DFT results

With r²SCAN, we obtain for ReTi3O (Cmcm) a volume of 13.7 Å3/atom.